According to hybrid DFT (HSE06), a substitutional Pb impurity at the Si site in β-silicon nitride has a minimum Pb–N interatomic distance in charge state 0 of 2.03 Å, an off-centre displacement of the Pb atom at charge 0 of 0.11 Å, a minimum Pb–N interatomic distance in charge state -2 of 2.22 Å and an off-centre displacement of the Pb atom at charge -2 of 1.94 Å.